Q: What does r²SCAN+rVV10 give for Mg-doped antipolar orthorhombic Pbca HfO₂ with 3.12% Mg on the cation sites and 1.56% charge-compensating O vacancies on the O sites (epitaxially strained to the (001) plane of the polar phase at -1% biaxial strain, in its own lowest-energy orientation, single Hf₃₁MgO₆₃ SQS) (remark: not checked against measurements)?
A: The shortest pseudocubic lattice parameter is 4.965 angstrom, the second-longest pseudocubic lattice parameter is 5.082 angstrom and the longest edge of the pseudocubic cell is 5.171 angstrom.

Task: estimate the r²SCAN+rVV10 result for tetragonal P42/nmc Hf₀.₅Zr₀.₅O₂ with Ti substituting 12.5% of the cations (epitaxially strained to the (001) plane of the polar phase at +2% biaxial strain, in its own lowest-energy orientation, single Hf₁₄Zr₁₄Ti₄O₆₄ SQS) (remark: not checked against measurements; the tetragonal cell is distorted, and is tetragonal only on average).
Answer: shortest pseudocubic lattice parameter 5.006 angstrom, second-longest pseudocubic lattice parameter 5.096 angstrom and longest edge of the pseudocubic cell 5.340 angstrom

Q: What does r²SCAN+rVV10 give for monoclinic (P21/c) HfO2 with Ti on 6.25% of the cation sites (clamped to the polar phase's (001) plane at +3% biaxial strain, in its own lowest orientation, one quasi-random Hf30Ti2O64 cell) (remark: not checked against measurements)?
A: The shortest pseudocubic lattice parameter is 5.058 angstrom, the second-longest pseudocubic lattice parameter is 5.148 angstrom and the longest edge of the pseudocubic cell is 5.379 angstrom.

Q: What does r2SCAN give for tetragonal (P42/nmc) ZrO₂:Co with Co at a cation-site fraction of 6.25% and compensating V_O at an O-site fraction of 3.12% (σ = 0, single SQS configuration, Zr₃₀Co₂O₆₂) (remark: not checked against measurements)?
A: The shortest pseudocubic lattice parameter is 5.090 angstrom, the second-longest pseudocubic lattice parameter is 5.095 angstrom and the longest edge of the pseudocubic cell is 5.188 angstrom.

Task: estimate the r2SCAN result for tetragonal (P42/nmc) Hf0.5Zr0.5O2 with Si on 3.12% of the cation sites and uncompensated vacancies on 1.56% of the O sites (stress-free, one quasi-random Zr16Hf15SiO63 cell) (remark: not checked against measurements).
Answer: shortest pseudocubic lattice parameter 5.066 angstrom, second-longest pseudocubic lattice parameter 5.069 angstrom and longest edge of the pseudocubic cell 5.207 angstrom

Task: estimate the LDA result for tetragonal P42/nmc HfO₂ with Ti substituting 18.8% of the cations (σ = 0, single SQS configuration, Hf₂₆Ti₆O₆₄) (remark: not checked against measurements; the tetragonal cell is distorted, and is tetragonal only on average).
Answer: shortest pseudocubic lattice parameter 4.969 angstrom, second-longest pseudocubic lattice parameter 4.980 angstrom and longest edge of the pseudocubic cell 5.135 angstrom

Task: estimate the PBEsol result for the P21/c monoclinic phase of HfO₂ with Ca dopants at 3.12% of cation sites and charge-neutralizing O vacancies at 1.56% of sites (epitaxially strained to the (111) plane of the polar phase at +3% biaxial strain, in its own lowest-energy orientation, single Hf₃₁CaO₆₃ SQS) (remark: not checked against measurements).
Answer: shortest pseudocubic lattice parameter 4.963 angstrom, second-longest pseudocubic lattice parameter 5.134 angstrom and longest edge of the pseudocubic cell 5.327 angstrom

Task: estimate the PBEsol result for the tetragonal polymorph of ZrO₂ (P42/nmc) with 6.25% of its cation sites taken by La and 3.12% by Mo (σ = 0, single SQS configuration, Zr₂₉La₂MoO₆₄) (remark: not checked against measurements).
Answer: shortest pseudocubic lattice parameter 5.111 angstrom, second-longest pseudocubic lattice parameter 5.111 angstrom and longest edge of the pseudocubic cell 5.203 angstrom